First-principles data

Q: What does DFT-r2SCAN give for R3m-phase InGaZnO4 doped on the Ga site at Ce/(Ce + Ga) = 25 at.% (3.1×10²¹ Ce atoms/cm³) (crystal with Ga and Zn in separate layers, periodic array of neutral dopants, at the undoped r2SCAN lattice, site symmetry 3m) (remark: not checked against measurements)?
A: The mean Ce nearest-neighbour bond length is 2.168 Å, the d_min(Ce–NN) is 2.134 Å, the maximum nearest-neighbor (NN) distance d_max of Ce is 2.223 Å, the Ce off-center displacement is 0.14 Å, the magnetic moment per dopant atom is 0.85 μB and the average nearest-neighbor distance of the replaced atom in the undoped crystal is 1.932 Å.